Computed values

We ran r2SCAN on rhombohedral TiW4C5 (space group R-3m, rhombohedral) and found that its ΔEf is -0.30 eV per atom.
We ran r2SCAN+rVV10 on trigonal SrCaBe3O5 (space group P3, trigonal) and found that its ΔEf is -3.00 eV per atom.
When rhombohedral NiV3O6 (space group R-3, rhombohedral) is calculated with r2SCAN, the ΔEf is -2.36 eV per atom.
When monoclinic K2SmP2S7 (space group C2, monoclinic) is calculated with r2SCAN+rVV10, the ΔEf is -1.21 eV per atom.
When rhombohedral B2O3 (space group R-3, rhombohedral) is calculated with r2SCAN+rVV10, the ΔEf is -2.52 eV per atom. Experiment gives B2O3 (phase not stated) a formation enthalpy of -1273 kJ/mol (298 K).
When NaBiTe2 (space group R-3m) is calculated with r2SCANh, the ΔEf is -0.66 eV per atom.
We ran r2SCAN+rVV10 on trigonal LiPt2 (space group P-3m1, trigonal) and found that its ΔEf is -0.36 eV per atom.
We ran r2SCAN on Sc6V21C26 (space group Fm-3m) and found that its ΔEf is -0.54 eV per atom.